First-principles data

## Li₂TaNbO₆ (R-3)
PBE results
bulk modulus: 142 GPa

## TiNi₅ (F-43m)
EAM (force field) results
bulk modulus: 134 GPa

## In3GaS4 (P3m1), on the lattice of In3GaSe4
PET-OMat-S+D3(BJ) (machine-learned potential) results
bulk modulus: 7 GPa

## Ba₂P (R-3m)
LDA results
bulk modulus: 21 GPa

## Pb₅STe₄ (I4/mmm)
PET-MAD-S 1.6 (machine-learned potential) results
bulk modulus: 40 GPa

## IrPt₃Si₄ (Pm)
PET-OMat-S (machine-learned potential) results
bulk modulus: 187 GPa

## CaMgAsI (Pmm2)
PET-OMat-S (machine-learned potential) results
bulk modulus: 23 GPa

## MgCdHgTe₃ (P3m1)
PBEsol+D3(BJ) results
bulk modulus: 44 GPa

## FeCo₂Ni₃ (C2/m)
EAM (force field) results
bulk modulus: 169 GPa

## Be2Zn3S4Se (R3m)
PET-MAD-S 1.6+D3(BJ) (machine-learned potential) results
bulk modulus: 80 GPa

## rock-salt CdS
PBEsol results
bulk modulus: 85 GPa
observed: CdS (wurtzite, P63mc): bulk modulus 62 GPa (298 K)

## ZrTi₇N₄ (Cm)
PET-OMat-S (machine-learned potential) results
bulk modulus: 191 GPa